Computed values

Compound	Space group	Case	Method	Remark	Result
cubic TaC	Fm-3m, No. 225	freestanding 2.97 nm (111) film, 23 atomic layers, symmetric Ta termination	r2SCAN	-	relaxed interlayer spacing d_1,2 (layers numbered from the top) 1.136 Å; relaxed interlayer spacing d_2,3 (layers numbered from the top) 1.307 Å; relaxed interlayer spacing d_3,4 (layers numbered from the top) 1.320 Å
TiSi2	Cmcm	free-standing 0.8 nm thick (110) film, 14 atomic layers, both faces Si-terminated and cut 0.40 Å above the next Si layer	r2SCAN	-	relaxed interlayer spacing d_1,2 (layers numbered from the top) 0.335 Å; relaxed interlayer spacing d_2,3 (layers numbered from the top) 0.779 Å; relaxed interlayer spacing d_3,4 (layers numbered from the top) 0.475 Å
cubic TiN	Fm-3m, No. 225	freestanding 1.06 nm (100) film, slab of 5 atomic layers, ordered Cl adlayer (5.6 atoms/nm²) on the top surface	r2SCAN	-	relaxed interlayer spacing d_1,2 (layers numbered from the top) 2.123 Å; relaxed interlayer spacing d_2,3 (layers numbered from the top) 2.140 Å; relaxed interlayer spacing d_3,4 (layers numbered from the top) 2.125 Å
cubic Co	Fm-3m, No. 225	freestanding 3 nm (111) film, 15-atomic-layer-thick film	PBEsol	-	relaxed interlayer spacing d_1,2 (layers numbered from the top) 1.938 Å; relaxed interlayer spacing d_2,3 (layers numbered from the top) 2.034 Å; relaxed interlayer spacing d_3,4 (layers numbered from the top) 1.985 Å
hexagonal Ti	P63/mmc, No. 194	freestanding 1.78 nm (10-11) film, 16 atomic planes, both surfaces ending in Ti 0.37 Å above the adjacent plane as cut	r2SCAN	magnetic here, unlike the bulk, perhaps spuriously	relaxed interlayer spacing d_1,2 (layers numbered from the top) 0.397 Å; relaxed interlayer spacing d_2,3 (layers numbered from the top) 1.727 Å; relaxed interlayer spacing d_3,4 (layers numbered from the top) 0.337 Å
cubic Nb	Im-3m, No. 229	freestanding 1.17 nm (110) film, slab of 5 atomic layers, ordered N adlayer (6.4 atoms/nm²) on the top surface	r2SCAN	magnetic here, unlike the bulk, perhaps spuriously	relaxed interlayer spacing d_1,2 (layers numbered from the top) 2.389 Å; relaxed interlayer spacing d_2,3 (layers numbered from the top) 2.318 Å; relaxed interlayer spacing d_3,4 (layers numbered from the top) 2.362 Å
cubic Pt	Fm-3m, No. 225	freestanding 0.68 nm (111) film, slab of 3 atomic layers, ordered N adlayer (7.5 atoms/nm²) on the top surface	PBEsol	the adsorbed layer is unstable against desorbing as molecules	relaxed interlayer spacing d_1,2 (layers numbered from the top) 2.330 Å; relaxed interlayer spacing d_2,3 (layers numbered from the top) 2.297 Å
OsAl	Pm-3m	free-standing 0.43 nm thick (111) film, 5 atomic layers, both faces Al-terminated	r2SCAN	magnetic here, unlike the bulk, perhaps spuriously	relaxed interlayer spacing d_1,2 (layers numbered from the top) 0.676 Å; relaxed interlayer spacing d_2,3 (layers numbered from the top) 0.923 Å; relaxed interlayer spacing d_3,4 (layers numbered from the top) 0.923 Å
cubic HfN	Fm-3m, No. 225	freestanding 2.25 nm (100) film, 10-atomic-layer-thick film	r2SCAN	-	relaxed interlayer spacing d_1,2 (layers numbered from the top) 2.238 Å; relaxed interlayer spacing d_2,3 (layers numbered from the top) 2.255 Å; relaxed interlayer spacing d_3,4 (layers numbered from the top) 2.252 Å